Simulation summary

Q: What does HSE03 give for tetragonal GaZnAg2 (#119)?
A: The calculated bandgap is 0.00 eV.

Task: estimate the optB86b-vdW result for tetragonal AlCuPt2Co2 (#99) (remark: doubtful: it includes the strain energy of another functional's geometry).
Answer: ΔHf -0.18 eV per atom

Q: What does r²SCAN+SOC give for trigonal Mn2TiS6 (#164)?
A: The largest local spin magnetic moment μ_spin is 3.181 μ_B and the maximum absolute local orbital moment is 0.001 μ_B.

Task: estimate the r²SCAN result for M'-type lutetium tantalate (-1.2% isotropic strain within the (100) plane) (remark: without LO-TO splitting).
Answer: top zone-centre optical mode 823 cm⁻¹

Q: What does GGA-PBEsol give for rhombohedral PbB2SnO6 (#148) (+3% strain applied along the [0001] axis) (remark: without LO-TO splitting)?
A: The top zone-centre optical mode is 1215 cm⁻¹.

Task: estimate the r²SCAN+rVV10 result for tetragonal Sn2NiBaGe (#107).
Answer: density of states N(E) averaged over approximately EF ± 0.2 eV 0.333 states/eV per atom

Task: estimate the r²SCAN result for rhombohedral ordered PbS0.5Se0.5 (#166).
Answer: K0 55 GPa

Q: What does HSE give for YbAg2Si2 (Fmmm)?
A: The density of states N(E) averaged over approximately EF ± 0.4 eV is 0.259 states/eV per atom.

Task: estimate the r²SCAN result for monoclinic Ag3Cu2 (#12) (remark: without LO-TO splitting).
Answer: top zone-centre optical mode 185 cm⁻¹

Q: What does PET-OMAD-S (machine-learned potential) give for tetragonal CuAg2AsTe4 (#82)?
A: The V/N is 29.0 Å^3/atom.

Task: estimate the GGA-PBEsol result for orthorhombic TaTi2N3 (#71).
Answer: V/N 9.7 Å^3/atom

Q: What does optB88-vdW give for triclinic SnZnCuLiS2Se2 (#1)?
A: The ΔHf is -0.71 eV per atom.

Q: What does GGA-PBEsol give for orthorhombic HfLa2N (#71)?
A: The V/N is 24.5 Å^3/atom.

Task: estimate the r²SCAN+D3(BJ) result for rhombohedral GaLiSSe (#160).
Answer: ΔHf -0.75 eV per atom

Q: What does MACE-MPA-0 (machine-learned potential) give for h-magnesium oxide (#194) (+0.75% isotropic strain within the (11-20) plane)?
A: The E(ε) − E(0) is 0.657 meV atom⁻¹ and the average in-plane stress (tensile positive) is 1.252 GPa.

Q: What does r²SCAN+SOC give for monoclinic Ag6AsPS8 (#6)?
A: The calculated minimum direct band gap is 1.048 eV.